First-principles data

| Compound | Symmetry | Case | Functional | Remark | Result | experiment |
|---|---|---|---|---|---|---|
| Bi3Sb3Se3TeS5 | - | two-dimensional crystal | DFT-r2SCAN | doubtful | electron affinity 4.7 eV | - |
| Zn2STe (11-20) surface | R3m | 8.1-Å-thick slab | DFT-PBE | - | electron affinity 3.5 eV | - |
| 2H-WSe2 | P63/mmc | Cl substituting for Se, 1 in 16 | DFT-PBEsol | doubtful: the cell may not be fully relaxed | net spin moment of the cell 0.203 μB; largest spin moment on one atom 0.044 μB | - |
| W4S7Te | P3m1 | Mo incorporated on the W sublattice (Mo_W) (site 4 of 4), site fraction 1/12 | PBE+D3(BJ) | - | substitution energy -0.2 eV | - |
| zinc-blende aluminium nitride (110) surface | - | 13.9-Å-thick slab | r²SCAN+rVV10 | - | ionization energy 5.8 eV | AlN (P63mc): ionisation energy 9.5 eV (air-exposed epitaxial film, unchanged after sputter and anneal, synchrotron ARUPS) |
| Zn2CdGa2GeO8 | Cm | - | DFT-PBE | - | electron effective mass 0.16 electron masses | - |
| wurtzite gallium(III) antimonide (10-10) surface | P63mc | 7.5-Å-thick slab | DFT-HSE06 | - | ionization energy 4.9 eV | GaSb (F-43m): ionisation energy 4.8 eV (photoemission threshold) |
| ZrSnS2Se2 | P2/m | two-dimensional crystal, 1 monolayer | rev-vdW-DF2 | - | work function 6.3 eV | - |
| PbSn4Se5 (110) surface | I4/mmm | 6.0-Å-thick slab | DFT-PBEsol | - | electron affinity 3.4 eV | - |
| pyrochlore Y2Ge2O7 | Fd-3m | Bi substituting for Ge, 1 in 8 | DFT-r2SCAN | doubtful: it includes the strain energy of another functional's geometry | substitution energy 4.1 eV | - |
| W2Mo2Ge3Si5 | Amm2 | Sn substituting for W (next to 3 Ge and 7 Si), 25% Sn | TPSS | - | density of states within about 0.4 eV of the Fermi level 0.354 states/eV per atom | - |
| ScVSi4 | - | (110)-oriented film, roughly 8 angstroms thick, using the ordered phase's crystallographic axes, outermost scandium atoms replaced by lanthanum | DFT-PBE | doubtful: the cells may differ in a second way, such as a distortion that only some of them made, so their differences needn't come from the stated change | work function 3.4 eV | - |
| TiTa2NbAl12 | Pmmm | neutral Nb on the Al site (Nb_Al) (site 1 of 6), 32-atom cell, chemical potentials of the pure elements | MACE-MPA-0 (machine-learned potential) | - | formation energy 1.4 eV | - |
| Sb4S3Te3 | C2/m | (010) surface, 8.1 Å film | DFT (LDA) | - | surface energy 0.4 J/m² | - |
| beta-PtAl | - | - | DFT (LDA) | - | density of states within about 0.2 eV of the Fermi level 0.328 states/eV per atom | - |
| ZrSiC2 (11-20) surface | P3m1 | 5.0-Å-thick slab | DFT-PBEsol | - | work function 3.6 eV | - |
| In3GaSe4 | Pm | - | HSE06+D3(BJ) | - | calculated band gap 1.1 eV | - |
| InGaS3 | P1 | Sn incorporated on the In sublattice (Sn_In) (4-fold site), site fraction 1/6 | DFT-r2SCAN | doubtful: it includes the strain energy of another functional's geometry | substitution energy 1.5 eV | - |
| TiCoSi (10-10) surface | P-62m | 5.2-Å-thick slab | DFT-PBE | - | density of states within about 0.2 eV of the Fermi level 1.244 states/eV per atom | - |
| Zr2N2S | C2/m | Cl substituting for S, under +2.4% of biaxial strain in the (11-20) plane, 1 in 7 | DFT-PBEsol | - | substitution energy 0.2 eV | - |
| Be2Si2As3P | Pm | neutral As vacancy (site 2 of 3), 32-atom cell | DFT-PBEsol | - | mean outward shift of the defect site's first shell of neighbours 0.046 Å; largest shift of a host atom 0.433 Å | - |
| CaF2 | Fm-3m | neutral F vacancy, 48-atom cell | DFT-PBEsol | - | mean outward shift of the defect site's first shell of neighbours 0.030 Å; largest shift of a host atom 0.030 Å | - |
| ZrHfGeSiO8 | Pmmm | - | AM05 | - | hole mass (harmonic mean over directions) 2.259 m_e | - |
| MgZn2Se3 (010) surface | Imm2 | 18.3-Å-thick slab | TPSS | - | ionization energy 6.1 eV | - |